First-principles data

With the Boltzmann equation for a metal (r²SCAN, scaled by Ziman's formula, with PBEsol's spin-orbit correction), we obtain for HfZr3N4 in P-3m1 (spin-orbit: if heavy) a r2SCAN Ziman electron-phonon resistivity at 77 K, SOC-corrected where applicable of 2.41 micro-ohm cm. With r²SCAN, we obtain for monoclinic SrMgCoN2 in C2/m, monoclinic a compression modulus of 76 GPa. With HSE06, we obtain for orthorhombic CrSeCl in Pmmn, orthorhombic a calculated minimum direct energy gap of 1.27 eV. With r²SCAN with independent particles and HSE06's gap, where absorption reaches 1 per μm, we obtain for monoclinic thorium titanate in C2/c, monoclinic (gap: HSE06, wavelength: 589, thickness: 500) (remark: by direct transitions alone, 0.15 eV above the indirect gap) an absorption onset (α = 1 μm⁻¹) of 5.12 eV.